compound	symmetry	theory	formation energy [eV/atom]
MgRhP	Pnma, No. 62	r2SCAN	-0.80
Hf2IrGa	P21/m, No. 11	r2SCAN	-0.82
KSrCu2F8	I-4	r2SCAN	-2.54
Au2PdSn	I-4m2, No. 119	r2SCAN	-0.17
Sr2Cu4GaSn3	P-4m2, No. 115	r2SCAN	-0.34
Mg2AgAu4Zn	P4/mmm, No. 123	r2SCAN	-0.39
Sc5InAl2	I4/mcm, No. 140	r2SCAN	-0.39
Pd6GaSb	P4/mmm, No. 123	r2SCAN	-0.44
Sr3Mn2O6	R-3c, No. 167	r2SCAN+U	-2.70
Nb2OsB2	P4/mnc, No. 128	r2SCAN	-0.67
Ba3SrPa2O9	C2, No. 5	r2SCAN	-3.51
SrPd6Ge4	P-6m2, No. 187	r2SCAN	-0.62